Compound & Space group & System & Method & Remark & Result \\
\hline
Co2NbMoS6 & P3m1 & - & r2SCAN+rVV10 & the magnetic order is undecided & largest atomic moment 2.20 μB; magnetisation 0.07 T; lead of parallel spins over the best other order -30 meV per magnetic atom \\
Ti4Te5 & C2/m & no spin & r2SCAN+rVV10 & - & volume 24 Å³/atom \\
KMgP & P4/nmm & - & r2SCAN+rVV10 & - & density 2.12 g/cm³; energy above competing phases -172 meV/atom; cohesive energy 2.91 eV/atom \\
Tl2Sb2SeS3 & P-1 & (2 -1 0) face & r2SCAN meta-GGA & - & surface energy 0.1 J/m2 \\
Mo2O5 & Pc & - & r2SCAN+U & - & formation energy -1.9 eV/atom \\
Si5O6 & P-4m2 & - & r2SCAN+U & - & density 1.87 g/cm³ \\
SrSc2IrO6 & Pmc21 & - & r2SCAN meta-GGA & - & largest atomic moment 0.28 μB; magnetisation 0.00 T; size of the spin polarisation at Fermi level 21 % \\
Au3HSe2O8 & C2/m & - & r2SCAN meta-GGA & - & volume 17 Å³/atom \\
WReC2 & P63/mmc & - & r2SCAN meta-GGA & - & bulk modulus 416 GPa \\
Fe7CoRh6 & R-3 & - & r2SCAN meta-GGA & - & density 9.65 g/cm³; energy above competing phases 38 meV/atom; cohesive energy 5.20 eV/atom; states at Fermi level 0.52 per eV per atom \\
Sc3Sn4B & P2/c & - & PET-MAD, harmonic, on a structure that the potential relaxed and DFT didn't & - & lowest optical phonon at Γ (negative if imaginary) by a learned potential 13 cm⁻¹; highest phonon at Γ without the LO shift by a learned potential 836 cm⁻¹; lowest phonon among the waves that double the cell (negative if imaginary) by a learned potential 3 cm⁻¹; most imaginary phonon (negative, or 0 if there is none) by a learned potential 0 cm⁻¹; top of the phonon spectrum by a learned potential 836 cm⁻¹; mean phonon frequency by a learned potential 189 cm⁻¹ \\
Bi2ZrSnS6 & P21/m & - & r2SCAN+rVV10 & - & formation energy -0.9 eV/atom \\